Simulation summary

Calculations on the Co2Si3 (0001) surface [#164] (film thickness 13.9 Å) with PBEsol yield a surface energy σ of 1.72 J m⁻².